{"formula": "third transition state in the aqueous cleavage of the Si-O bond of SiF3-OH by H3PO4", "case": "3 further explicit waters, etchant at 1 mol/L, associative path; at this point: H transfer", "xc": "ωB97M-V/SMD//B3LYP-D4", "WBI(Si–O_leaving)": 0.51, "intrinsic atomic orbital (IAO) charge on the Si center [e]": 1.97, "IAO atomic charge on the departing O atom [e]": -0.79}
{"formula": "Cr(CO)6 adsorbed on fluorinated α-Al2O3(0001), with 15.3 bridging F per nm²", "case": "coverage 0.73 per nm², intact", "xc": "ωB97M-V//r2SCAN+rVV10", "remark": "not checked against measurements", "E_ads (negative for stable adsorption) [eV]": -0.39}